SrGa3CmO7 (space group Cmm2) by DFT (r2SCAN) => average QTAIM atomic volume of Sr 17.3 Å^3, average QTAIM atomic volume of Ga 8.9 Å^3, mean Bader volume per curium atom 17.9 Å^3, average QTAIM atomic volume of O 15.3 Å^3
Ni3ScB2 (space group Imma) by DFT (r2SCAN) => Re(ε) at 633 nm -3.4, dielectric loss factor ε″ at 633 nm wavelength 16
BeAgKF5 (space group C2/c) by DFT (r2SCAN) => hole effective mass at 10° from the a axis 4.8 m0, effective hole mass parallel to b 4.8 m0, hole effective mass at 10 degrees from the direction perpendicular to the ab plane 8.3 m0
Ga3CuCa3Ge2 (space group P-62m) by DFT (r2SCAN) => number of electrons in occupied 3d states per Cu atom 9.7, centroid of the occupied Cu 3d PDOS (EF = 0) -3.25 eV, number of electrons in occupied 4s states per Ga atom 1.3, centroid of the occupied Ga 4s PDOS (EF = 0) -6.21 eV, number of electrons in occupied 4p states per Ga atom 2.5, centroid of the occupied Ga 4p PDOS (EF = 0) -3.02 eV
Zn3Ag2Cu2 (space group C2/m) by DFT (r2SCAN) => 46 component of the elastic stiffness tensor in Voigt notation -2.6 GPa
GaIr3Zr2 (space group P63/mmc) by DFT (r2SCAN) => width of the hyperbolic frequency range 0.00 eV, mean imaginary part of the interband dielectric function from 800 to 2500 nm 47
Pd3AgBi (space group P21/m) by DFT (r2SCAN) => cell volume per atom 17.3 Å³/atom
Sn2In2Sr3 (space group C2/m) by DFT (r2SCAN) => absorption cross section per unit volume of a small sphere in water from 400 to 700 nm 17 μm²/μm³, absorption cross section per unit volume of a small sphere in water from 700 to 1350 nm 5.7 μm²/μm³